| formula | symmetry | case | method | remark | result | expt. |
|---|---|---|---|---|---|---|
| Ga₂Pt₃Sb₂ | C2/m, No. 12 | - | PET-OMat-S (machine-learned potential) | without LO-TO splitting | highest zone-center phonon 193 cm⁻¹ | - |
| InN₂Y | I4₁/amd, No. 141 | - | PET-OMat-S+D3(BJ) (machine-learned potential) | - | formation energy -0.91 eV per atom | - |
| Ge₅Si₉ | C2, No. 5 | - | DFT (r2SCAN) | - | calculated smallest direct gap 1.131 eV | - |
| AgIn₂LiSe₄ | I4̄, No. 82 | - | PET-OMat-S (machine-learned potential) | - | shear modulus (Hill average) 13.99 GPa; Young's modulus (Hill average) 37.11 GPa; elastic constant C11 46.46 GPa; elastic constant C12 29.44 GPa; elastic constant C13 30.30 GPa; elastic constant C33 47.96 GPa | - |
| Au₂BaMn | P4/mmm, No. 123 | (110)-plane biaxial strain: -0.5% | DFT-PBEsol | - | strain normal to the (110) plane 0.414 % | - |
| AsMg₂O₁₂Sb₃ | Cmm2, No. 35 | - | DFT (r2SCAN) | - | density 5.845 g/cm³; mean distance to the nearest neighbour 1.933 Å; lattice constant a 6.507 Å; lattice constant b 6.528 Å; lattice constant c 9.106 Å; mean distance from the As site to its 6 nearest neighbours 1.855 Å | - |
| C₅N₈Sn | I4̄, No. 82 | under 9 GPa | PBE0@PBE | - | calculated band gap 2.96 eV | - |
| Pt | Fm3̄m, No. 225 | - | DFT (r2SCAN) | - | density of states within about 0.2 eV of the Fermi level 1.748 states/eV per atom; mean Fermi velocity 4.362 10⁵ m/s; shear modulus (Hill average) 48.92 GPa; Young's modulus (Hill average) 138.5 GPa; elastic constant C11 329.7 GPa; elastic constant C12 244.8 GPa | shear modulus 61.2 GPa (fcc), Young's modulus 165 GPa (298 K), C11 347 GPa (fcc), C12 251 GPa (cubic, single crystal, 298 K) |
| Co₃RuSi₈ | R3̄m, No. 166 | under 4 GPa | DFT (r2SCAN) | - | change in volume -1.936 % | - |
| Se₂Te₅Zn₇ | R3m, No. 160 | (0001)-plane biaxial strain: -2.4% | r2SCAN0 | - | calculated smallest direct gap 2.360 eV | - |
| ordered Mg₀.₅Zn₀.₅Se | P3m1, No. 156 | (0001)-plane biaxial strain: -1.6% | PBEsol+D3(BJ) | - | lowest optical phonon at the zone centre (negative if imaginary) 51.04 cm⁻¹ | - |
| Mo | P6₃/mmc, No. 194 | - | DFT-PBEsol | - | density of states within about 0.2 eV of the Fermi level 1.283 states/eV per atom; mean Fermi velocity 5.257 10⁵ m/s | - |